First-principles data

| compound | case | method | remark | result |
|---|---|---|---|---|
| the reaction HN(CH3)2* → N(CH3)2* + H* on Sc/Si-terminated ScSi(010) (axes c < a < b) | - | harmonic transition-state theory on r2SCAN+rVV10//rev-vdW-DF2 | the same calculation in rev-vdW-DF2 missed its lab check on barriers | log10 k_f(200 °C) in s⁻¹ 4.4; log10 k_f(300 °C) in s⁻¹ 5.8; log10 k_f(400 °C) in s⁻¹ 6.8; log10 of the reverse rate constant in s⁻¹ at 300 °C, per site at unit coverages 1.2; log10 of the reactive uptake coefficient per gas-surface collision at T = 300 °C -0.5 |
| elementary step cyclo[CH(O)CHCHCHCHCH]* → cyclo[CCHCHCH(O)CHCH]* + H* on the Ir(100) surface | - | harmonic transition-state theory on optB88-vdW//rev-vdW-DF2 | the same calculation in rev-vdW-DF2 missed its lab check on barriers | log10 k_f(200 °C) in s⁻¹ 6.1; log10 k_f(300 °C) in s⁻¹ 7.2; log10 k_f(400 °C) in s⁻¹ 8.0; log10 of the reverse rate constant in s⁻¹ at 300 °C, per site at unit coverages 7.2 |
| dissociation of adsorbed CHCHCCHO into adsorbed CHCHCCO and H on Rh(100) | - | harmonic transition-state theory on RPBE//rev-vdW-DF2 | - | log10 k_f(200 °C) in s⁻¹ 9.3; log10 k_f(300 °C) in s⁻¹ 10.0; log10 k_f(400 °C) in s⁻¹ 10.6; log10 of the reverse rate constant in s⁻¹ at 300 °C, per site at unit coverages 7.5 |
| reaction HCl* + O* → OH* + Cl* on Al/Cu-terminated θ-CuAl2(101) | - | harmonic transition-state theory on optB88-vdW//rev-vdW-DF2 | the same calculation in rev-vdW-DF2 missed its lab check on barriers | log10 of the forward reaction rate per site in s⁻¹ at unit coverages and 200 °C 10.6; log10 of the forward reaction rate per site in s⁻¹ at unit coverages and 300 °C 10.7; log10 of the forward reaction rate per site in s⁻¹ at unit coverages and 400 °C 10.8; log10 of the reverse rate constant in s⁻¹ at 300 °C, per site at unit coverages 5.9 |
| reaction MoO2I2* + Si* → MoO2I* + SiI* on the Mo(111) surface | - | harmonic transition-state theory on RPBE//rev-vdW-DF2 | a bond is so stretched that an adsorbate may be little more than its pieces; no saddle, and the path may rise further; a reactant or product has no intact minimum | log10 of the forward reaction rate per site in s⁻¹ at unit coverages and 200 °C 0.9; log10 of the forward reaction rate per site in s⁻¹ at unit coverages and 300 °C 2.9; log10 of the forward reaction rate per site in s⁻¹ at unit coverages and 400 °C 4.3 |
| decomposition of adsorbed CHC(C)CHCHC to adsorbed CHCCHCHC and adsorbed atomic carbon on Al-terminated Ni2Al3(10-11) | - | harmonic transition-state theory on r2SCAN+rVV10//rev-vdW-DF2 | the same calculation in rev-vdW-DF2 missed its lab check on barriers | log10 k_f(200 °C) in s⁻¹ 2.1; log10 k_f(300 °C) in s⁻¹ 4.0; log10 k_f(400 °C) in s⁻¹ 5.3; log10 of the reverse rate constant in s⁻¹ at 300 °C, per site at unit coverages -4.4 |
| the reaction CH2C(C)C(CH3)CO* + O* → CHC(C)C(CH3)CO* + OH* on Ru(10-15) | - | harmonic transition-state theory on r2SCAN+rVV10//rev-vdW-DF2 | the same calculation in rev-vdW-DF2 missed its lab check on barriers; the barrier may be far too high, as the path may not begin at the reactant's lowest pose | log10 of the forward reaction rate per site in s⁻¹ at unit coverages and 200 °C -7.2; log10 of the forward reaction rate per site in s⁻¹ at unit coverages and 300 °C -3.6; log10 of the forward reaction rate per site in s⁻¹ at unit coverages and 400 °C -1.2; log10 of the reverse rate constant in s⁻¹ at 300 °C, per site at unit coverages 0.8 |
| bond-breaking step that turns adsorbed CCOH into adsorbed CCO plus hydrogen adatom on Al/Ru-terminated RuAl(110) | - | harmonic transition-state theory on optB88-vdW//rev-vdW-DF2 | the same calculation in rev-vdW-DF2 missed its lab check on barriers | log10 k_f(200 °C) in s⁻¹ 5.1; log10 k_f(300 °C) in s⁻¹ 6.4; log10 k_f(400 °C) in s⁻¹ 7.4; log10 of the reverse rate constant in s⁻¹ at 300 °C, per site at unit coverages -2.1 |
| the reaction Me-amd* → CH3NC(CH3)NCH2* + H* on Al-terminated NiAl(100) | Me-amd: N,N'-dimethylacetamidinate | harmonic transition-state theory on RPBE//rev-vdW-DF2 | - | log10 k_f(200 °C) in s⁻¹ 6.1; log10 k_f(300 °C) in s⁻¹ 7.3; log10 k_f(400 °C) in s⁻¹ 8.1; log10 of the reverse rate constant in s⁻¹ at 300 °C, per site at unit coverages 2.5 |
| reaction Zr(C2H5)Cl3* + H* → ZrCl3* + C2H6* on Al-terminated D023-ZrAl3(110) | - | harmonic transition-state theory on rev-vdW-DF2 | this method missed its lab check on barriers; the saddle is only one stage's, and another may be higher; DFT didn't follow the whole path | log10 of the forward reaction rate per site in s⁻¹ at unit coverages and 200 °C 4.8; log10 of the forward reaction rate per site in s⁻¹ at unit coverages and 300 °C 6.4; log10 of the forward reaction rate per site in s⁻¹ at unit coverages and 400 °C 7.5; log10 of the reverse rate constant in s⁻¹ at 300 °C, per site at unit coverages 6.8 |
| reaction (Cp)* → cyclo[CCHCHCHCH]* + H* on Co/Si-terminated CoSi(100) precovered with 15.4 Si per nm² | in-plane cell area 1.17 nm² | harmonic transition-state theory on optB88-vdW//rev-vdW-DF2 | the same calculation in rev-vdW-DF2 missed its lab check on clean surfaces' barriers; the surface itself rearranges; the layer rearranges into a higher form than its reference, and a lower one may exist | log10 k_f(200 °C) in s⁻¹ -2.8; log10 k_f(300 °C) in s⁻¹ 0.2; log10 k_f(400 °C) in s⁻¹ 2.3; log10 of the reverse rate constant in s⁻¹ at 300 °C, per site at unit coverages 1.1 |
| reaction SiH3CH3* → CH3* + SiH3* on Ni-terminated δ-Ni2Si(100) (axes b < a < c) precovered with 5.7 Cl per nm² | in-plane cell area 1.05 nm² | harmonic transition-state theory on optB88-vdW//rev-vdW-DF2 | the same calculation in rev-vdW-DF2 missed its lab check on clean surfaces' barriers; the layer rearranges into a higher form than its reference, and a lower one may exist; the barrier may be too low, as DFT didn't follow the whole path | log10 k_f(200 °C) in s⁻¹ -1.9; log10 k_f(300 °C) in s⁻¹ 0.5; log10 k_f(400 °C) in s⁻¹ 2.2; log10 of the reverse rate constant in s⁻¹ at 300 °C, per site at unit coverages 2.8; log10(reaction probability per collision from the gas) at 300 °C, site blocking by the layer ignored -4.1 |
| the reaction SiBr2I2* → SiBrI2* + Br* on Mo/Si-terminated tetragonal MoSi2(110) | - | harmonic transition-state theory on rev-vdW-DF2 | this method missed its lab check on barriers; the barrier may be too low, as DFT didn't follow the whole path | log10 k_f(200 °C) in s⁻¹ 9.9; log10 k_f(300 °C) in s⁻¹ 10.4; log10 k_f(400 °C) in s⁻¹ 10.7; log10 of the reverse rate constant in s⁻¹ at 300 °C, per site at unit coverages 3.0; log10 of the reactive uptake coefficient per gas-surface collision at T = 300 °C 0.0 |
| MoO(OH)Br2* → MoOBr2* + OH* on Si-terminated Mo5Si3(110) | - | harmonic transition-state theory on rev-vdW-DF2 | this method missed its lab check on barriers | log10 k_f(200 °C) in s⁻¹ 10.3; log10 k_f(300 °C) in s⁻¹ 11.0; log10 k_f(400 °C) in s⁻¹ 11.4; log10 of the reverse rate constant in s⁻¹ at 300 °C, per site at unit coverages 9.5 |
| surface reaction AlCl3(ads) → AlCl2(ads) + Cl(ads) on Al/Co-terminated CoAl(110) initially covered with PF3 at 3.3 per nm² | in-plane cell area 0.91 nm² | harmonic transition-state theory on RPBE//rev-vdW-DF2 | may be too fast, as any rise to the separated fragments isn't counted; further bonds break past the saddle | log10 k_f(200 °C) in s⁻¹ 8.4; log10 k_f(300 °C) in s⁻¹ 9.2; log10 k_f(400 °C) in s⁻¹ 9.8; log10(reaction probability per collision from the gas) at 300 °C, site blocking by the layer ignored -6.0 |
| MoCl5* dissociation into MoCl4* and Cl* on Si-terminated Mo3Si(110) with 14.8 preadsorbed H atoms per nm² | in-plane cell area 1.35 nm² | harmonic transition-state theory on optB88-vdW//rev-vdW-DF2 | the same calculation in rev-vdW-DF2 missed its lab check on clean surfaces' barriers; the layer rearranges into a higher form than its reference, and a lower one may exist; a lower path, on which other bonds change too, may exist; may be too fast, as any rise to the separated fragments isn't counted | log10 k_f(200 °C) in s⁻¹ 8.8; log10 k_f(300 °C) in s⁻¹ 9.5; log10 k_f(400 °C) in s⁻¹ 10.0 |
| reaction Al(dmap)I2* → AlI2* + dmap* on Al/Cu-terminated η2-CuAl(001) (axes b < c < a) | dmap: 1-dimethylamino-2-propoxide | harmonic transition-state theory on r2SCAN+rVV10//rev-vdW-DF2 | the same calculation in rev-vdW-DF2 missed its lab check on barriers | log10 k_f(200 °C) in s⁻¹ 3.1; log10 k_f(300 °C) in s⁻¹ 4.9; log10 k_f(400 °C) in s⁻¹ 6.2; log10 of the reverse rate constant in s⁻¹ at 300 °C, per site at unit coverages 9.0; log10 of the reactive uptake coefficient per gas-surface collision at T = 300 °C 0.0 |
| CH3OH* → CH3* + OH* on Hf/N-terminated HfN(100) | - | harmonic transition-state theory on RPBE//rev-vdW-DF2 | - | log10 k_f(200 °C) in s⁻¹ 5.9; log10 k_f(300 °C) in s⁻¹ 7.3; log10 k_f(400 °C) in s⁻¹ 8.2; log10 of the reverse rate constant in s⁻¹ at 300 °C, per site at unit coverages -15.5; log10 of the reactive uptake coefficient per gas-surface collision at T = 300 °C -6.7 |